| crystal | space group | system | method | remark | kink creation energy [meV] | estimated mean separation of thermally excited kinks (25 °C, independent-kink approximation) [nm] | estimated mean separation of thermally excited kinks (200 °C, independent-kink approximation) [nm] | estimated mean separation of thermally excited kinks (400 °C, independent-kink approximation) [nm] |
|---|---|---|---|---|---|---|---|---|
| W | No. 229 | kink in the [1-11]-directed step bounding the (110) terrace, mean value for the two types of kink, derived from non-reconstructed (13 11 -4) and (11 7 -2) vicinal faces with a kink every 9.1 and 7.3 Å and 9.3 and 8.7 Å wide terraces, respectively | r²SCAN+rVV10 on rescaled PBEsol geometries | this method missed its lab check | 471 | 1.3e+07 | 14000 | 460 |